| Formula | Space group | System | Method | Electronic density of states near the Fermi level (within about 0.4 eV) [states/eV per atom] | Total energy per atom referenced to zero strain [meV atom⁻¹] | σ_uniaxial (tensile > 0) [GPa] |
|---|---|---|---|---|---|---|
| TiIrO4 | P21/c | -0.5% uniaxial strain along [001] | GGA-PBE | 0.388 | 0.142 | -0.884 |